DFT results

Crystal; Symmetry; System; Functional; Remark; Result
Ag5Cu3; C2/m; (100) facet, 9.0 Å film; LDA; -; density of states within about 0.2 eV of the Fermi level 0.297 states/eV per atom
Al2BaGe2La; P-3m1; -; PET-OMAD-S (machine-learned potential); -; "shear modulus (Hill average) 30.87 GPa; Young's modulus (Hill average) 77.69 GPa; elastic constant C11 100.4 GPa; elastic constant C12 43.67 GPa; elastic constant C13 33.13 GPa; elastic constant C33 71.62 GPa"
KScSe2; R-3m; (11-20) surface, 7.9 Å film; HISS; doubtful: it includes the strain energy of another functional's geometry; surface energy 0.5 J/m²
Ga2SSeTe; Cc; (010) facet, 13.7 Å film; sX-LDA; -; theoretical smallest direct gap 1.351 eV
MgRh4Ge6; I-42m; (001) surface, 4.5 Å film; optPBE-vdW; -; work function 5.0 eV
hexagonal gallium(III) sulfide; P61; substitutional Pb impurity at the Ga site (site 2 of 2), 1 in 12; r²SCAN; -; "lattice constant a 6.558 Å; lattice constant c 18.35 Å; mean distance from the doped site to its 4 nearest neighbours 2.693 Å; change in volume per atom 4.465 %"
Sb2Se2Te; R-3m; C substituting for Se, 1 in 14; r2SCAN0; -; theoretical widest gap near the Fermi level 0.872 eV
CaO6Pd2Sr; Amm2; -; SG4; -; bulk modulus 150 GPa